Calculated properties

Within r²SCAN, AcOF (space group F-43m) is found to have an electronic contribution to the dielectric constant from r2SCAN of 3.32.
Cs2Mg2(SO4)3 (space group P63, no. 173) was studied in r²SCAN, where its electronic contribution to the dielectric constant from r2SCAN equals 2.48.
Within r²SCAN, K2Mg2(SO4)3 (space group P213, no. 198) is found to have an electronic contribution to the dielectric constant from r2SCAN of 2.37.
Within r²SCAN, Zn2ScO2N (space group P-3m1, no. 164) is found to have an electronic contribution to the dielectric constant from r2SCAN of 5.50.
Within r²SCAN, PbZn4Sn3O12 (space group R3, no. 146) is found to have an electronic contribution to the dielectric constant from r2SCAN of 4.75.
Within r²SCAN, CsLaTiO4 (space group Pnma) is found to have an electronic contribution to the dielectric constant from r2SCAN of 3.99.
Within r²SCAN, K2HfO3 (space group Pnma) is found to have an electronic contribution to the dielectric constant from r2SCAN of 2.85.
BOF (space group Pca21, no. 29) was studied in r²SCAN, where its electronic contribution to the dielectric constant from r2SCAN equals 2.22.